First-principles data

Formula, Space group, Case, Theory, Remark, Result
triclinic Pd8NiPt3, #1, -, GGA-PBEsol, doubtful: the cell and its end members may not have kept one structure, excess enthalpy over a mechanical mixture of C2/m Pd2Ni and C2/m Pd2Pt 38.04 meV per atom
hexagonal LaPt3Al2, #191, "Sn(Al) center, site fraction 1/12", r2SCAN+SOC, doubtful: it includes the strain energy of another functional's geometry, substitution energy E_sub 1.5 eV
tetragonal ZrMoAl6, #123, "neutral O(i) center, 32-atom simulation cell", PBEsol+U, -, "near-Fermi-level density of states (DOS, window half-width ≈ 0.4 eV) 0.268 states/eV per atom"
tetragonal tin disulfide (SnS2), #137, -, r2SCAN+D3(BJ)-ATM, -, average volume per atom 26 A^3/atom
rhombohedral Sc2BiSe, #160, -, GGA-PBEsol, -, "near-Fermi-level density of states (DOS, window half-width ≈ 0.4 eV) 0.659 states/eV per atom"
orthorhombic CaO3, #41, -, BEEF-vdW, -, me* 1.50 m0
Y2SSe2, Cmcm, -, vdW-DF-cx, -, calculated max. energy gap near EF 0.548 eV; calculated gap between the highest occupied and lowest unoccupied levels 0.548 eV
trigonal Ru2Co(0001) slab, #164, 18.9 Å thick layer, MS-B86bl, doubtful, WF 5.1 eV
tetragonal LaRhPF, #129, "neutral P(Rh) center, relative to the pure elements, supercell of 32 atoms", r²SCAN, -, defect formation enthalpy ΔHf 2.7 eV
Mg3Pt7, C2/m, "(100) surface, 13.9 Å film", r²SCAN, -, surface energy 1.5 J/m²
Hf3MoC2Si2, P3m1, "neutral C vacancy (next to 6 Hf), 32-atom cell, from the pure elements", GGA-PBEsol, -, defect formation enthalpy ΔHf 3.1 eV
orthorhombic Al4PAsSb2, #38, "Zn(Al) center (next to 2 As and 2 Sb), site fraction 1/24", HSE06, -, calculated max. energy gap near EF 1.051 eV; calculated gap between the highest occupied and lowest unoccupied levels 0.000 eV
monoclinic Zr5P2Se4, #12, "neutral P(i) center, relative to the pure elements, supercell of 33 atoms", HSE06+D3(BJ), doubtful: it includes the strain energy of another functional's geometry, defect formation enthalpy ΔHf 1.5 eV
rhombohedral In7Te10, #155, "Al(Te) center (site 3 of 5), site fraction 1/20", DD-RSH-CAM, -, calculated max. energy gap near EF 1.048 eV; calculated gap between the highest occupied and lowest unoccupied levels 1.048 eV; total spin magnetic moment of the cell 1 μ_B; maximum spin magnetic moment on a single atom 0.178 μ_B
monoclinic CaYO2Cl, #12, -, HISS, -, calculated min. direct gap 6.292 eV
Mo3IrPt2, P2/m, "(100) surface, 9.7 Å film", HSE06, -, WF 5.1 eV
orthorhombic Ca6Zn5Ga(010) slab, #65, 15.3 Å thick layer, GGA-PBEsol, -, "near-Fermi-level density of states (DOS, window half-width ≈ 0.2 eV) 0.720 states/eV per atom"
Ga2TeS, -, "neutral V(S) center in a sheet, relative to the pure elements, supercell of 48 atoms", LDA, doubtful: it includes the strain energy of another functional's geometry, defect formation enthalpy ΔHf 3.5 eV
tetragonal Ti2MoFe(110) slab, #123, 4.3 Å thick layer, HISS, -, "near-Fermi-level density of states (DOS, window half-width ≈ 0.2 eV) 0.957 states/eV per atom"
Cu2InMnSe4, I-42m, "Co substituting for Mn, 1 in 4", GGA-PBEsol, -, "near-Fermi-level density of states (DOS, window half-width ≈ 0.4 eV) 0.381 states/eV per atom; near-EF spin polarization 47.00 %; total spin magnetic moment of the cell 14.21 μ_B; maximum spin magnetic moment on a single atom 3.830 μ_B"
tetragonal TaIr, #123, -, LDA, -, enthalpy of formation -0.6 eV atom⁻¹
mitrofanovite Pt3Te4, #166, "B(Te) center (site 2 of 2), site fraction 1/16", LDA, -, "near-Fermi-level density of states (DOS, window half-width ≈ 0.4 eV) 0.371 states/eV per atom"
monoclinic ZrTiNi4Te6, #6, -, LDA, -, "near-Fermi-level density of states (DOS, window half-width ≈ 0.4 eV) 0.806 states/eV per atom"
Ca2Pd3NiAs4, P-4m2, "neutral Ni interstitial, 30-atom cell", r²SCAN, -, displacement d_max of the most displaced host atom 0.382 Å
tetragonal Sc4VRu5, #123, "neutral Vac(Ru) center (site 1 of 3), 40-atom simulation cell", GGA-PBEsol, -, "near-Fermi-level density of states (DOS, window half-width ≈ 0.4 eV) 0.655 states/eV per atom"
Hf3SiC, Cmcm, "neutral Si vacancy, 30-atom cell", HSE06, -, "near-Fermi-level density of states (DOS, window half-width ≈ 0.4 eV) 0.430 states/eV per atom"
tetragonal Ca2RhPt3Si4, #115, "neutral V(Pt) center (4-fold site), 40-atom simulation cell", r²SCAN, -, "near-Fermi-level density of states (DOS, window half-width ≈ 0.4 eV) 0.392 states/eV per atom"
orthorhombic IrPTe, #61, -, r²SCAN, -, enthalpy of formation -0.5 eV atom⁻¹
rhombohedral GaAl6N3P4, #160, "neutral V(Al) center (site 1 of 6), relative to the pure elements, supercell of 42 atoms", mBEEF, doubtful: it includes the strain energy of another functional's geometry, defect formation enthalpy ΔHf 4.9 eV
TiW7, P-4m2, "Cr substituting for W (site 2 of 3), 1 in 28", r²SCAN, -, "near-Fermi-level density of states (DOS, window half-width ≈ 0.4 eV) 0.643 states/eV per atom"
tetragonal TiPd3Zn2(101) slab, #123, 11.0 Å thick layer, AM05, -, WF 3.9 eV
monoclinic Al5P4Sb, #8, "neutral V(P) center (site 3 of 4), 50-atom simulation cell", r2SCAN+D3(BJ)-ATM, -, total spin magnetic moment of the cell 1 μ_B; maximum spin magnetic moment on a single atom 0.124 μ_B